Calculated properties

Task: estimate the r²SCAN result for Au8Cu7Mo (Cmmm) (long dopant–dopant distance).
Answer: closest separation of the Mo atom pair 4.508 Å

Q: What does r²SCAN give for MoPt7N16 (P-1) (long dopant–dopant distance)?
A: The closest separation of the Mo atom pair is 4.845 Å.

Q: What does r²SCAN give for Ti4MoRh11 (Ama2) (long dopant–dopant distance)?
A: The closest separation of the Mo atom pair is 4.723 Å.

Task: estimate the r²SCAN result for Ta5MoIr6 (Amm2) (long dopant–dopant distance).
Answer: closest separation of the Mo atom pair 4.465 Å